First-principles data

Task: estimate the r2SCAN result for a neutral Cd vacancy (site 1 of 6) in Cd6STe5 [P3m1] (36-atom cell, from the pure elements).
Answer: formation energy 3.25 eV

Q: What does DSH give for Au substituting for B (Au_{B}) (site 1 of 2) in boron nitride [P-6m2, hexagonal] (3.12% Au doping)?
A: The computed energy gap between occupied and unoccupied states is 3.199 eV.